Calculated properties

Calculations on MgHg2S3 (space group Cmc21, No. 36) with r2SCAN+rVV10 shifted to the HSE06 gap yield a refractive index extrapolated to infinite wavelength of 2.45, a high-frequency relative permittivity of 6.02, a real refractive index (589 nm) of 2.72, a double refraction at long wavelengths of 0.010, a 589 nm birefringence of 0.067 and a photon energy at which the direct absorption coefficient reaches 1 μm⁻¹ of 1.78 eV.
Calculations on RbSb(SO4)2 (space group R32, No. 155) with r2SCAN shifted to the HSE06 gap yield a refractive index extrapolated to infinite wavelength of 1.75, a high-frequency relative permittivity of 3.06, a real refractive index (589 nm) of 1.78, a double refraction at long wavelengths of 0.029, a 589 nm birefringence of 0.026 and a V_d of 30.
With r2SCAN+rVV10 shifted to the HSE06 gap, we obtain for C12H18N8O6 (space group P-1, No. 2) a refractive index extrapolated to infinite wavelength of 1.74, a high-frequency relative permittivity of 3.02, a real refractive index (589 nm) of 1.78, a double refraction at long wavelengths of 0.406, a 589 nm birefringence of 0.449 and a V_d of 24.
With r2SCAN shifted to the HSE06 gap, we obtain for beta-Zn2P2O7 (space group C2/m, No. 12) a refractive index extrapolated to infinite wavelength of 1.69, a high-frequency relative permittivity of 2.87, a real refractive index (589 nm) of 1.71, a double refraction at long wavelengths of 0.023, a 589 nm birefringence of 0.024 and a V_d of 76.
With r2SCAN+U+rVV10 shifted to the HSE06 gap, we obtain for KNiIrCl6 (space group P312, No. 149) a refractive index extrapolated to infinite wavelength of 1.85, a high-frequency relative permittivity of 3.44, a real refractive index (589 nm) of 1.90, a double refraction at long wavelengths of 0.061, a 589 nm birefringence of 0.075 and a V_d of 26.
Calculations on CsRbAuAs (space group P21/m, No. 11) with r2SCAN+rVV10 shifted to the HSE06 gap yield a refractive index extrapolated to infinite wavelength of 2.61, a high-frequency relative permittivity of 6.82, a real refractive index (589 nm) of 3.20, a double refraction at long wavelengths of 0.457, a 589 nm birefringence of 0.994 and a photon energy at which the direct absorption coefficient reaches 1 μm⁻¹ of 1.61 eV.
With r2SCAN shifted to the HSE06 gap, we obtain for K2RaNb2O7 (space group I4/mmm) a refractive index extrapolated to infinite wavelength of 2.06, a high-frequency relative permittivity of 4.26, a real refractive index (589 nm) of 2.13, a double refraction at long wavelengths of 0.034, a 589 nm birefringence of 0.028 and a V_d of 21.
Calculations on Mg30AlVO32 (space group P4/mmm) with r2SCAN+U shifted to the HSE06 gap yield a refractive index extrapolated to infinite wavelength of 1.98, a high-frequency relative permittivity of 3.94, a real refractive index (589 nm) of 1.65, a double refraction at long wavelengths of 0.165, a 589 nm birefringence of 0.038 and a photon energy at which the direct absorption coefficient reaches 1 μm⁻¹ of 0.87 eV.
With r2SCAN+rVV10 shifted to the HSE06 gap, we obtain for C12H12O4 (space group P21, No. 4) a refractive index extrapolated to infinite wavelength of 1.88, a high-frequency relative permittivity of 3.52, a real refractive index (589 nm) of 2.00, a double refraction at long wavelengths of 0.557, a 589 nm birefringence of 0.785 and a photon energy at which the direct absorption coefficient reaches 1 μm⁻¹ of 2.81 eV.
Calculations on Ca2PbF8 (space group C2/m, No. 12) with r2SCAN shifted to the HSE06 gap yield a refractive index extrapolated to infinite wavelength of 1.52, a high-frequency relative permittivity of 2.32, a real refractive index (589 nm) of 1.54, a double refraction at long wavelengths of 0.046, a 589 nm birefringence of 0.049 and a V_d of 52.
Calculations on C14H8N4S2 (space group P21/c, No. 14) with r2SCAN+rVV10 shifted to the HSE06 gap yield a refractive index extrapolated to infinite wavelength of 2.15, a high-frequency relative permittivity of 4.63, a real refractive index (589 nm) of 2.60, a double refraction at long wavelengths of 1.022, a 589 nm birefringence of 1.864 and a photon energy at which the direct absorption coefficient reaches 1 μm⁻¹ of 2.31 eV.
With r2SCAN+rVV10 shifted to the HSE06 gap, we obtain for Fr2PbCl6 (space group Fm-3m, No. 225) a refractive index extrapolated to infinite wavelength of 1.85, a high-frequency relative permittivity of 3.43, a real refractive index (589 nm) of 1.93, a photon energy at which the direct absorption coefficient reaches 1 μm⁻¹ of 2.75 eV, a calculated excess of the optical onset over the energy gap of 0.23 eV and a photon energy at which the direct absorption coefficient reaches 10 μm⁻¹ of 3.44 eV.
Calculations on Mg5FeCl12 (space group C2/m, No. 12) with r2SCAN+U+rVV10 shifted to the HSE06 gap yield a refractive index extrapolated to infinite wavelength of 1.74, a high-frequency relative permittivity of 3.02, a real refractive index (589 nm) of 1.76, a double refraction at long wavelengths of 0.034, a 589 nm birefringence of 0.036 and a V_d of 48.
Calculations on Fr2RbAlCl6 (space group Fm-3m) with r2SCAN+rVV10 shifted to the HSE06 gap yield a refractive index extrapolated to infinite wavelength of 1.68, a high-frequency relative permittivity of 2.83, a real refractive index (589 nm) of 1.70, a V_d of 51, a photon energy at which the direct absorption coefficient reaches 1 μm⁻¹ of 6.45 eV and a calculated excess of the optical onset over the energy gap of 0.39 eV.
With r2SCAN+rVV10 shifted to the HSE06 gap, we obtain for C6H8CaN2O8S2 (space group P-1, No. 2) a refractive index extrapolated to infinite wavelength of 1.84, a high-frequency relative permittivity of 3.37, a real refractive index (589 nm) of 1.91, a double refraction at long wavelengths of 0.469, a 589 nm birefringence of 0.580 and a V_d of 13.
With r2SCAN+rVV10 shifted to the HSE06 gap, we obtain for CdZnTeSe (space group R3m, No. 160) a refractive index extrapolated to infinite wavelength of 2.69, a high-frequency relative permittivity of 7.22, a real refractive index (589 nm) of 2.82, a double refraction at long wavelengths of 0.034, a 589 nm birefringence of 0.183 and a photon energy at which the direct absorption coefficient reaches 1 μm⁻¹ of 0.85 eV.
With r2SCAN+rVV10 shifted to the HSE06 gap, we obtain for CaAsSe3 (space group P1, No. 1) a refractive index extrapolated to infinite wavelength of 2.98, a high-frequency relative permittivity of 8.87, a real refractive index (589 nm) of 3.63, a double refraction at long wavelengths of 0.592, a 589 nm birefringence of 0.997 and a photon energy at which the direct absorption coefficient reaches 1 μm⁻¹ of 1.92 eV.
With r2SCAN shifted to the HSE06 gap, we obtain for Ba5Ga6H2 (space group P-3c1, No. 165) a refractive index extrapolated to infinite wavelength of 3.79, a high-frequency relative permittivity of 14.4, a real refractive index (589 nm) of 4.19, a double refraction at long wavelengths of 0.073, a 589 nm birefringence of 0.003 and a photon energy at which the direct absorption coefficient reaches 1 μm⁻¹ of 1.21 eV.
With r2SCAN shifted to the HSE06 gap, we obtain for Bi3InTa4O16 (space group P1, No. 1) a refractive index extrapolated to infinite wavelength of 2.26, a high-frequency relative permittivity of 5.12, a real refractive index (589 nm) of 2.34, a double refraction at long wavelengths of 0.062, a 589 nm birefringence of 0.067 and a V_d of 24.
With r2SCAN shifted to the HSE06 gap, we obtain for Co2Mn3S8 (space group C2/m, No. 12) a refractive index extrapolated to infinite wavelength of 3.73, a high-frequency relative permittivity of 13.9, a real refractive index (589 nm) of 3.90, a double refraction at long wavelengths of 0.749, a 589 nm birefringence of 0.723 and a photon energy at which the direct absorption coefficient reaches 1 μm⁻¹ of 1.32 eV.
With r2SCAN+rVV10 shifted to the HSE06 gap, we obtain for CH3KO4S (space group P21/c, No. 14) a refractive index extrapolated to infinite wavelength of 1.54, a high-frequency relative permittivity of 2.38, a real refractive index (589 nm) of 1.55, a double refraction at long wavelengths of 0.023, a 589 nm birefringence of 0.023 and a V_d of 85.
Calculations on AcMgSnBr (space group R-3m, No. 166) with r2SCAN+rVV10 shifted to the HSE06 gap yield a refractive index extrapolated to infinite wavelength of 3.29, a high-frequency relative permittivity of 10.8, a real refractive index (589 nm) of 4.64, a double refraction at long wavelengths of 0.211, a 589 nm birefringence of 0.474 and a photon energy at which the direct absorption coefficient reaches 1 μm⁻¹ of 1.40 eV.
Calculations on LiCrCl4 (space group Imma, No. 74) with r2SCAN+U shifted to the HSE06 gap yield a refractive index extrapolated to infinite wavelength of 1.86, a high-frequency relative permittivity of 3.45, a real refractive index (589 nm) of 1.90, a double refraction at long wavelengths of 0.092, a 589 nm birefringence of 0.106 and a V_d of 24.
Calculations on Ag3TcBr7 (space group Cm) with r2SCAN+rVV10 shifted to the HSE06 gap yield a refractive index extrapolated to infinite wavelength of 2.36, a high-frequency relative permittivity of 5.58, a real refractive index (589 nm) of 3.04, a double refraction at long wavelengths of 0.151, a 589 nm birefringence of 0.497 and a photon energy at which the direct absorption coefficient reaches 1 μm⁻¹ of 2.00 eV.
Calculations on Sr2DyMoO6 (space group P21/c, No. 14) with r2SCAN+U shifted to the HSE06 gap yield a refractive index extrapolated to infinite wavelength of 2.19, a high-frequency relative permittivity of 4.79, a real refractive index (589 nm) of 1.71, a double refraction at long wavelengths of 0.039, a 589 nm birefringence of 0.529 and a photon energy at which the direct absorption coefficient reaches 1 μm⁻¹ of 1.79 eV.
Calculations on LaTiSbO6 (space group Pna21, No. 33) with r2SCAN shifted to the HSE06 gap yield a refractive index extrapolated to infinite wavelength of 2.08, a high-frequency relative permittivity of 4.33, a real refractive index (589 nm) of 2.13, a double refraction at long wavelengths of 0.079, a 589 nm birefringence of 0.091 and a V_d of 28.
With r2SCAN+rVV10 shifted to the HSE06 gap, we obtain for Cs2PtI6 (space group Fm-3m) a refractive index extrapolated to infinite wavelength of 2.40, a high-frequency relative permittivity of 5.76, a real refractive index (589 nm) of 3.09, a photon energy at which the direct absorption coefficient reaches 1 μm⁻¹ of 1.82 eV, a calculated excess of the optical onset over the energy gap of 0.67 eV and a photon energy at which the direct absorption coefficient reaches 10 μm⁻¹ of 2.11 eV.
Calculations on BaMoF7 (space group P21/m, No. 11) with r2SCAN+U shifted to the HSE06 gap yield a refractive index extrapolated to infinite wavelength of 1.66, a high-frequency relative permittivity of 2.77, a real refractive index (589 nm) of 1.70, a double refraction at long wavelengths of 0.021, a 589 nm birefringence of 0.036 and a photon energy at which the direct absorption coefficient reaches 1 μm⁻¹ of 4.66 eV.
Calculations on Ca3Y9Al18CrSiO48 (space group P1, No. 1) with r2SCAN+U shifted to the HSE06 gap yield a refractive index extrapolated to infinite wavelength of 1.88, a high-frequency relative permittivity of 3.55, a real refractive index (589 nm) of 2.03, a double refraction at long wavelengths of 0.020, a 589 nm birefringence of 0.187 and a photon energy at which the direct absorption coefficient reaches 1 μm⁻¹ of 1.89 eV.
Calculations on CaIn2HfO6 (space group R3, No. 146) with r2SCAN shifted to the HSE06 gap yield a refractive index extrapolated to infinite wavelength of 1.96, a high-frequency relative permittivity of 3.84, a real refractive index (589 nm) of 2.00, a double refraction at long wavelengths of 0.042, a 589 nm birefringence of 0.044 and a V_d of 34.
With r2SCAN shifted to the HSE06 gap, we obtain for Sr5W2N7 (space group P-1, No. 2) a refractive index extrapolated to infinite wavelength of 2.33, a high-frequency relative permittivity of 5.42, a real refractive index (589 nm) of 2.51, a double refraction at long wavelengths of 0.156, a 589 nm birefringence of 0.247 and a photon energy at which the direct absorption coefficient reaches 1 μm⁻¹ of 2.25 eV.
Calculations on Rb2KPuCl6 (space group P21/c, No. 14) with r2SCAN+rVV10 shifted to the HSE06 gap yield a refractive index extrapolated to infinite wavelength of 1.57, a high-frequency relative permittivity of 2.48, a real refractive index (589 nm) of 1.59, a double refraction at long wavelengths of 0.005, a 589 nm birefringence of 0.005 and a V_d of 57.